Q: What does r2SCAN with HSE06 band edges give for O-site S (S_{O}) in α-TeO2 (at the chemical potential limit most favorable to the defect) (remark: further charges may be stable)?
A: The formation energy at the VBM for charge state +4 is -3.27 eV, the formation energy at the VBM for charge state +2 is -0.43 eV, the formation energy at the VBM for charge state 0 is 2.20 eV and the formation energy at the VBM for charge state -2 is 9.18 eV.